Computed values

formula	case	functional	remark	Al 2p3/2 relative binding energy (substrate line set to zero) [eV]
Al2O3 (amorphous, 7.2 surface OH per nm²)	surface Al atom (bonded to 4 O, and to N of the adsorbate; 1.7 Å below the adsorbate-free surface's top heavy atom) beside intact adsorbed Al(NMe2)3, coverage 0.90 per nm²	PBEsol ΔSCF on r2SCAN+rVV10 geometries	its lab check passed, but had no case like this; one small patch, and a learned potential made the glass; the surface is metastable, as it has a lower form; at best metastable, as a reacted form is lower; a bond of the surface opens	0.21